Simulation summary

Q: What does PBEsol give for Pd4S (tetrapalladium sulfide) [P-421c] (+2% [110] uniaxial strain)?
A: The density of states N(E) averaged over approximately E_F ± 0.2 eV is 0.523 states/eV per atom, the strain energy per atom is 2.410 meV per atom and the uniaxial stress (tension positive) is 2.624 GPa.

Task: estimate the PET-OMat-S (machine-learned potential) result for Hg4SeS3 [P-43m].
Answer: mixing enthalpy with respect to F-43m HgSe and F-43m HgS 3.731 meV per atom

Task: estimate the SOGGA result for Ge3Si11 [I-4m2] (remark: doubtful: it includes the strain energy of another functional's geometry).
Answer: formation energy per atom 0.01 eV atom⁻¹

Q: What does r2SCAN give for MgHfIrAl [F-43m]?
A: The lowest optical phonon frequency at Γ (imaginary shown as negative) is 116.2 cm-1.

Task: estimate the N12 result for Al4P2AsSb [Amm2].
Answer: electron band mass 0.28 m0

Task: estimate the PBEsol+SOC result for BaCoPtP2 [I-4m2].
Answer: density of states N(E) averaged over approximately E_F ± 0.2 eV 0.770 states/eV per atom, maximum local spin moment 0.892 μ_B and magnitude of the largest atomic orbital magnetic moment 0.020 μ_B

Task: estimate the LDA result for Cu2InGaSe4 [I-42m] (remark: without LO-TO splitting).
Answer: highest optical phonon frequency at Γ 258 cm-1

Task: estimate the WC result for NbRh2Cu [P4/mmm] (constrained to the ZrRh2Cu lattice).
Answer: density of states N(E) averaged over approximately E_F ± 0.2 eV 0.278 states/eV per atom and mean Fermi velocity ⟨v_F⟩ 4.631 10⁵ m/s

Q: What does r2SCAN give for La4Zn [I4/mmm]?
A: The a is 3.791 Å, the c-axis length is 22.93 Å, the density is 6.260 g/cc, the mean nearest-neighbour distance is 3.408 Å and the mean nearest-neighbour (NN) distance of lanthanum for a coordination number of 12 is 3.669 Å.

Q: What does LDA give for Hf4Se7S [Cm] (remark: doubtful: the gap is so narrow that the bands may be inverted)?
A: The hole eff. mass (directional harmonic avg.) is 0.275 m0.

Task: estimate the HSE06 result for ZnCd2HgS4 [P-42m].
Answer: V/N 24.1 Å³/atom

Task: estimate the PBEsol result for Ba3CaSe4 [Cmmm].
Answer: calculated smallest valence-to-conduction band gap at the same k-point 1.773 eV

Task: estimate the r2SCAN result for ThOsH6 [R-3m] ((10-10)-plane biaxial strain: +3%).
Answer: strain energy per atom 9.708 meV per atom and ⟨σ_∥⟩ (tension positive) 5.678 GPa

Q: What does PBE0 give for Hg3SSe2 [P3m1] (remark: doubtful: the k-mesh, or the interpolation on it, may be too coarse)?
A: The calculated smallest valence-to-conduction band gap at the same k-point is 0.570 eV.

Task: estimate the PBEsol result for Rb2LiRhBr6 [P-3m1] (+1% uniaxial strain along [11-20]).
Answer: V/N 29.5 Å³/atom

Q: What does AM05 give for Hf2PdCu2 [I4/mmm] (remark: doubtful: it includes the strain energy of another functional's geometry)?
A: The formation energy per atom is -0.29 eV atom⁻¹.